First-principles data

When NaMgSbS3 (space group P2_1/m) is calculated with r2SCAN+rVV10, the energy separation between the two highest valence bands is 0.31 eV.
We ran r2SCAN on BiSF (space group P6_3/mmc) and found that its energy separation between the two highest valence bands is 0.00 eV.
We ran r2SCAN+rVV10 on SrAgSbTe3 (space group P2_1/m) and found that its energy separation between the two highest valence bands is 0.14 eV.
When CsY5S8 (space group C2/m) is calculated with r2SCAN+rVV10, the energy separation between the two highest valence bands is 0.00 eV.
We ran r2SCAN+rVV10 on RbYBe2Cl8 (space group R-3) and found that its energy separation between the two highest valence bands is 0.12 eV.
When AgGaSeS (space group Cc) is calculated with r2SCAN, the energy separation between the two highest valence bands is 0.23 eV.
When Ca7TaSi2N9 (space group P2_1/m) is calculated with r2SCAN, the energy separation between the two highest valence bands is 0.01 eV.
When C8H7N3 (space group P2_1/c) is calculated with r2SCAN+rVV10, the energy separation between the two highest valence bands is 0.00 eV.